First-principles data

HSE run on aluminum nitride AlN, titanium–sulfur defect pair (TiAl–SN), charge +1, spin 1/2, about Cs symmetry, nucleus: S with 3 Al at 2.21 Å and 1 Ti at 2.36 Å, part of the defect, 2.36 Å from the atom with the most spin (remark: the isotropic part lacks core polarization) finished: isotropic hyperfine parameter a for ³³S = -8.37 MHz, b(³³S) [A∥ = a + 2b] = -0.64 MHz
DD-PBE0 on HSE06 geometries run on wurtzite GaN (P63mc), Mn on Ga's site next to S on N's site, charge 0, spin 5/2, about Cs symmetry, nucleus: S with 3 Ga at 2.23 to 2.25 Å and 1 Mn at 2.33 Å, part of the defect, 2.33 Å from the atom with the most spin (remark: the isotropic part lacks core polarization) finished: isotropic hyperfine parameter a for ³³S = 6.15 MHz, b(³³S) [A∥ = a + 2b] = 0.74 MHz
DD-PBE0 on HSE06 geometries run on α-quartz SiO2, oxygen–sulfur defect pair (O_i–S_O), charge -1, spin 1/2, about C1 symmetry, nucleus: S with 1 Si at 2.09 Å and 1 O at 2.40 Å, part of the defect and with the most spin (remark: this charge is never the stable one; the isotropic part lacks core polarization) finished: isotropic hyperfine parameter a for ³³S = 11.9 MHz, b(³³S) [A∥ = a + 2b] = 78.7 MHz
r²SCAN on HSE06 geometries run on hafnium zirconium oxide HfZrO4 (Pc), substitutional sulfur on the oxygen site (SO), polar orthorhombic phase, Hf and Zr in alternate (001) planes, charge +3, spin 1/2, on the O site with 2 Hf and 1 Zr at a mean 2.11 Å, about C1 symmetry, nucleus: S with 1 O at 1.64 Å, 1 Zr at 2.46 Å and 3 Hf at 2.51 to 3.03 Å, part of the defect and with the most spin (remark: this charge is never the stable one; the isotropic part lacks core polarization) finished: isotropic hyperfine parameter a for ³³S = 127 MHz, b(³³S) [A∥ = a + 2b] = 45.5 MHz
r²SCAN on HSE06 geometries run on Si, selenium–sulfur defect pair (SeSi–SSi), charge +1, spin 1/2, about C3v symmetry, nucleus: S with 3 Si at 2.29 Å, part of the defect, 2.29 Å from the atom with the most spin (remark: probably depends on the cell's size; sensitive to the k-mesh; the isotropic part lacks core polarization) finished: isotropic hyperfine parameter a for ³³S = 113 MHz, b(³³S) [A∥ = a + 2b] = 1.13 MHz
PBEsol on HSE06 geometries run on 4H-SiC, vacancy–sulfur defect pair (VC–SC), 4H polytype, charge +1, spin 1/2, on the hexagonal site of C and the quasi-cubic site of C, about Cs symmetry, nucleus: S with 4 Si at 2.15 to 2.44 Å, part of the defect, 3.48 Å from the atom with the most spin (remark: the isotropic part lacks core polarization) finished: isotropic hyperfine parameter a for ³³S = -4.35 MHz, b(³³S) [A∥ = a + 2b] = -0.17 MHz
r²SCAN on HSE06 geometries run on zinc oxide ZnO, sulfur–nitrogen defect pair (SO–NO), charge 0, spin 1/2, about Cs symmetry, nucleus: S with 4 Zn at 2.25 to 2.29 Å, part of the defect, 3.15 Å from the atom with the most spin (remark: the isotropic part lacks core polarization) finished: isotropic hyperfine parameter a for ³³S = 22.4 MHz, b(³³S) [A∥ = a + 2b] = 12.4 MHz